We ran AM05 on wurtzite aluminium phosphide in P6$_3$mc and found that its calculated VBM–CBM gap is 1.89 eV. In experiments on AlP (F-43m), the band gap is 2.43 eV.
We ran HSE06@PBE on SrZnOS in Cmcm and found that its calculated VBM–CBM gap is 3.70 eV.